First-principles data

A (11-20)-oriented surface of TaP (P-6m2) (slab thickness = 6.6 Å) was studied in r2SCAN (remark: doubtful), where its DOS near E_F (about ±0.2 eV) equals 0.391 states/eV per atom.
Within PBEsol, a (101)-oriented surface of CuO (P42/mmc) (slab thickness = 5.1 Å) is found to have a DOS near E_F (about ±0.2 eV) of 0.651 states/eV per atom.
Within PBE, a (001) film of LaSe (about 9 Å thick) is found to have a DOS near E_F (about ±0.2 eV) of 0.488 states/eV per atom.
Within MS2, a thin film exposing the (111) face of Sc (around 8 angstroms thick, outermost scandium swapped out for zirconium) is found to have a DOS near E_F (about ±0.2 eV) of 2.468 states/eV per atom.
The (11-20) surface of Sr2Ag2AsPb (P-6m2) (9.4 Å film) was studied in revPBE+D3(BJ), where its DOS near E_F (about ±0.2 eV) equals 0.675 states/eV per atom.
A (110)-oriented surface of Al3CoTi2 (P4mm) (slab thickness = 6.1 Å) was studied in r2SCAN, where its DOS near E_F (about ±0.2 eV) equals 0.961 states/eV per atom.
Within PBE, the (100) surface of SrPd2As2 (P4/nmm) (6.7 Å film) is found to have a DOS near E_F (about ±0.2 eV) of 0.741 states/eV per atom.
ordered GaTe0.5Se0.5 (Cm) was studied in LDA, where its DOS near E_F (about ±0.2 eV) equals 0.019 states/eV per atom.
A thin film exposing the (111) face of Au3Pd (thickness: approx. 9 Å) was studied in PBEsol (remark: doubtful), where its DOS near E_F (about ±0.2 eV) equals 0.402 states/eV per atom.
A (100)-oriented surface of PdIrGe (P4/nmm) (slab thickness = 7.7 Å) was studied in PBEsol, where its DOS near E_F (about ±0.2 eV) equals 0.713 states/eV per atom.
A (101)-oriented surface of Pb2Rh (I4/mcm) (slab thickness = 8.8 Å) was studied in PBE, where its DOS near E_F (about ±0.2 eV) equals 0.573 states/eV per atom.
A (100)-oriented surface of NiCoSi4 (C2/m) (slab thickness = 6.2 Å) was studied in PBE (remark: doubtful), where its DOS near E_F (about ±0.2 eV) equals 0.227 states/eV per atom.